Computed values

Calculations on CsAuF₆ in R3̄m, No. 166 with optPBE-vdW yield a lowest optical-branch frequency at the BZ center (negative for an imaginary mode) of -35.03 cm^-1. With BEEF-vdW, we obtain for BeCu₂Cl₄ in I4̄2m, No. 121 a conduction-band effective mass of 0.39 m₀. Calculations on ordered In₀.₂₅Ga₀.₅Al₀.₂₅Sb in Amm2, No. 38 with HSE06 hybrid DFT yield a highest Gamma-point phonon wavenumber of the calculated cell of 316.8 cm^-1 and an enthalpy of mixing ΔH_mix from the Amm2 end members In₃AlSb₄ and Ga₃AlSb₄ of 12.18 meV per atom. With rev-vdW-DF2, we obtain for SnGeBi₂Te₅ in R3m, No. 160 a theoretical min. direct gap of 0.376 eV. With r2SCAN meta-GGA, we obtain for MoWF10 in P-1 a net magnetic moment μ of 0.17 Bohr magnetons per atom. With DFT (PBEsol), we obtain for ordered NaCd₀.₅Zn₁.₅Al₀.₅Ga₀.₅S₄ in P1, No. 1 a conduction-band effective mass of 0.21 m₀. With DFT (PBEsol), we obtain for HgBeS₂ in Cm, No. 8 a m_h* (harmonic average over directions) of 0.377 m₀, a Hill-averaged shear modulus G_H of 32.59 GPa, an isotropic Young's modulus in the Voigt–Reuss–Hill (VRH) scheme of 85.38 GPa, a ν_VRH of 0.310 and a longitudinal wave speed c_L in a polycrystal of 4.434 km s⁻¹. With optB88-vdW, we obtain for TaNiCo₄ in F4̄3m, No. 216 a net magnetic moment μ of 0.63 Bohr magnetons per atom. With DFT-LDA, we obtain for Cs₂SnI₃Br in I4mm, No. 107 (remark: without LO-TO splitting) a maximum zone-center phonon frequency (no LO-TO splitting) of 128 cm^-1. Calculations on SrWO₄ in R3̄m, No. 166 with MACE-MPA-0 (machine-learned potential) yield a cell volume per atom of 12.7 A^3/atom. Calculations on AlClBr₂ in P1, No. 1 with rVV10 (remark: doubtful: it relaxed to a cell whose proportions differ from the given one's by over 8%) yield an E_f of -1.48 eV/atom. Calculations on CaGa₂Se₄ in P4̄2m, No. 111 with DFT-LDA yield a conduction-band effective mass of 0.17 m₀.